Calculated properties

formula; symmetry; theory; remark; frequency of the q = 0 transverse optical mode [cm-1]; expt.
wurtzite CdS; -; PBE+D3; the highest polar mode's; 235; zone-centre TO phonon 6.9 THz
tetragonal CaWO4; -; PBEsol; the highest polar mode's; 781; -
scheelite LiYF4; -; BLYP; the highest polar mode's; 396; -
NaI; Fm-3m; revTPSS; -; 114; zone-centre TO phonon 120 cm⁻¹ (rock-salt, neutron scattering)
3C-SiC; -; OFR2; -; 785; zone-centre TO phonon 796 cm⁻¹ (cubic)
orthorhombic GdFeO3; -; PBE+D3; the highest polar mode's; 510; -
KTaO3; Pm-3m; LDA; the highest polar mode's; 553; -
CsCl-type TlBr; Pm-3m; r2SCAN0; -; 32.2; zone-centre TO phonon 43 cm⁻¹ (table mostly at 300 K)